Calculated properties

Compound  System  Method  Remark  Result
pristine NiSi(010) in the Pnma setting with b as the smallest lattice parameter  surface Ni atom (bonded to 4 Si, and to S of the adsorbate; 0.2 Å above the adsorbate-free surface's top heavy atom) beside intact adsorbed EtSH, coverage 0.89 per nm²  RPBE ΔSCF on r2SCAN+rVV10 geometries  its lab check passed, but had no case like this; the thin slab distorts; the surface is metastable, as it has a lower form; its calibration, in a metal, may not carry over; at best metastable, as a reacted form is lower  core-level Ni 2p3/2 binding energy (from the Fermi level, calibrated to one measured line) 853.05 eV
bare NiAl(110) surface  surface Ni atom (bonded to 6 Al and 4 Ni, and to Hf of the adsorbate; 0.2 Å below the adsorbate-free surface's top heavy atom) beside intact adsorbed HfCl4, coverage 1.08 per nm²  PBEsol ΔSCF on r2SCAN+rVV10 geometries  its lab check passed, but had no case like this  core-level Ni 2p3/2 binding energy (from the Fermi level, calibrated to one measured line) 853.44 eV; core-level Ni 2p3/2 binding-energy shift (relative to the substrate's own line) 0.57 eV